Computed values

| compound | space group | theory | heat of formation [eV per atom] |
|---|---|---|---|
| AlIrTiCa | F4̄3m | N12 | -0.41 |